Simulation summary

Calculations on the reaction [C4H9S]* + HfCp(NMe2)3 → NMe2* + [C4H9S]Hf(C5H5)(NMe2)2 (HfCp(NMe2)3 = (cyclopentadienyl)tris(dimethylamido)hafnium) at a full inhibitor layer of butanethiol (bound by BuSH + OH* → C4H9S* + H2O; 3.3 per nm²) on OH-terminated amorphous HfO₂ (6.7 OH nm⁻²) (in-plane cell area 1.19 nm²) with r2SCAN+rVV10 (remark: not checked against measurements; from a constrained structure, not a true saddle; one patch of a glass that a learned potential made) yield a saddle-point energy relative to the isolated reactants of 0.52 eV and a surface reaction barrier starting from the adsorbed state of 1.37 eV.
Calculations on tetragonal (P42/nmc) ZrO2 with Gd on 12.5% of the cation sites, Si on 6.25% of the cation sites and compensating vacancies on 3.12% of the O sites (stress-free, one quasi-random Zr26Gd4Si2O62 cell) with HSE06 on r2SCAN+rVV10 geometries (remark: not checked against measurements; the polar phase is strongly distorted; the tetragonal cell is distorted, and is tetragonal only on average; 4f levels left out) yield a highest occupied level relative to that of the polar Pca2_1 phase, aligned at the anions of 0.03 eV and a conduction-band offset relative to the polar Pca21 phase (anion-aligned) of -0.01 eV.